| compound | symmetry | system | theory | remark | net spin magnetisation per cell [μB] | maximum site-projected spin moment [μB] |
|---|---|---|---|---|---|---|
| ordered Ge0.5Si2.5N4 | I-4 | neutral silicon vacancy (site 2 of 2), 56-atom supercell | DFT-LDA | - | 4 | 0.338 |
| AlBN2 | P3m1 | neutral hydrogen interstitial defect, biaxially strained by -1% in the (0001) plane, cell of 36 atoms | DFT (r2SCAN) | - | 1 | 0.294 |
| LiNbO2 | Cmcm | nitrogen on the oxygen site, 25% N-doped, under -1% (11-20) epitaxial strain | PW91 | doubtful | 0.162 | 0.068 |
| ordered Al0.75In0.25N | P-43m | neutral indium vacancy, 32-atom supercell | DFT (PBEsol) | - | 3 | 0.229 |
| ordered Sn0.25Si0.75O2 | Cmmm | neutral silicon vacancy (site 1 of 2), 24-atom supercell | DFT (PBEsol) | doubtful: the moment doesn't fit the electron count, so bands are partly filled on this k-mesh | 3.858 | 0.460 |
| WMoS2Se2 | P3m1 | bromine on the sulfur site (next to 3 Mo), sublattice concentration 1/8 | DFT (PBE) | doubtful | 0.070 | 0.019 |
| FeAsCl | Pmn21 | neutral chlorine vacancy, 24-atom supercell | DFT (PBEsol) | doubtful: the moment doesn't fit the electron count, so bands are partly filled on this k-mesh | 0.778 | 0.453 |
| ordered Hf0.8Zr0.2S2 | - | arsenic on the sulfur site (site 3 of 3) in a sheet, with 5% arsenic | hybrid DFT (HSE06) | doubtful: the k-mesh, or the interpolation on it, may be too coarse | 1 | 0.230 |